the reaction SiFCH3* → CH3* + SiF* on Pt(111) | rev-vdW-DF2 | C-Si distance in the transition state (breaking bond) 2.15 Å | magnitude of the transition state's imaginary frequency (rigid slab) 156 cm-1 | net Bader charge on the adsorbate in the transition state 1.22 e | zero-point correction to the forward barrier -0.02 eV